Calculated properties

monoclinic Lu2O3 (C2/m), (100) surface, 4.5 Å film by r²SCAN+D3(BJ)-ATM → ionisation energy 5.29 eV
(10-10)-oriented CaBi surface (#194), 16.8 Å thick by HSE06 (remark: doubtful) → workfunction 2.91 eV
MnSn4Se5 (I4) by OFR2 → magnetic moment 0.50 Bohr magnetons per atom
PbN3Br (#11) by LDA → electron effective mass m* 0.94 m_0
SrNi4SbAs2 (#123), neutral arsenic-on-nickel antisite defect (As_Ni), 32 atoms per supercell by r2SCAN → average outward relaxation of the first-neighbor shell around the defect 0.104 Å, maximum host-atom displacement 0.895 Å
ZrNi6Sb (#123) by PBEsol → calculated band gap E_g 0.00 eV
Ca2Au2AsSb (#156) by PBEsol → a 4.519 Å, lattice parameter c 7.722 Å
SnBr2 (P63/m) by r²SCAN+rVV10 → a 12.35 Å, lattice parameter c 4.326 Å [experimental value: a = 12.282, c = 4.357 Å (hexagonal, single crystal, X-ray diffraction)]